## cubic Ti3Ta [Fm-3m]
LDA results
remark: doubtful: the cell and its end members may not have kept one structure
ΔE_mix vs. Im-3m Ta and Im-3m Ti: 5.306 meV/atom